Simulation summary

Q: What does MACE-MPA-0 (machine-learned potential) give for CaHfAg7Hg3 (Pm, #6)?
A: The formation enthalpy is -0.05 eV/atom.

Q: What does MACE-MPA-0 (machine-learned potential) give for YScIn2N4 (Imma, #74) (ordered Imma structure with 46% unlike-atom pairs)?
A: The formation enthalpy is -0.76 eV/atom.

Task: estimate the LDA result for Mn2FePtNi4 (Pmm2, #25) (remark: doubtful: it includes the strain energy of another functional's geometry).
Answer: formation enthalpy -0.02 eV/atom

Task: estimate the AM05 result for Li3Hg2SbO6 (C2/m).
Answer: formation enthalpy -1.33 eV/atom